Simulation summary

Compound, Method, Remark, Change of vacuum level on adding the sheet [eV]
1T-TaS2–ML WS2 interface, r²SCAN+rVV10, -, -0.124
Mg(10-10)–ML WS2 interface, r²SCAN+rVV10, -, 0.623
Rh(110)–ML SnSe interface, r²SCAN+rVV10, the sheet didn't stay whole, -0.167
Re(0001)–ML ZrSe2 interface, r²SCAN+rVV10, -, -0.091